Simulation summary

Cs4IrO4 (C2/m), (010) surface, 13.3 Å film; r2SCAN; largest local magnetic moment (spin contribution) 1.662 μ_B
Ca3Mg7In4 (P-1), Y substituting for Ca (18-fold site), 1 in 6; PBEsol; average DOS within approximately ±0.4 eV of the Fermi level 0.470 states/eV per atom
(010) CuP4 surface (P21/c, no. 14), 7.3 Å film; WC; work function φ 5.0 eV
Ca2IrInN (P4/mmm, no. 123), Al-on-In substitution, 1 in 6; HISS; average DOS within approximately ±0.4 eV of the Fermi level 0.356 states/eV per atom
Y2Ni3 (Cmce), (110) surface, 8.8 Å film; r2SCAN; mean NN distance 2.482 Å; extent of the slab's atomic coordinates along the surface normal 8.064 Å; min. internuclear distance 2.306 Å
ordered Mg0.4Zn0.6S0.8Te0.2 (R3m, no. 160); PBEsol; V/N 22 Å^3/atom
WRuNi2 (I4/mmm); PBEsol; lowest optical phonon frequency at Γ (imaginary shown as negative) 127.2 cm^-1
ordered Sc0.5In0.125Ga0.375N (P3m1, no. 156), neutral N monovacancy (site 7 of 8), 48-atom cell, from the pure elements; r2SCAN+rVV10; E_f 3.5 eV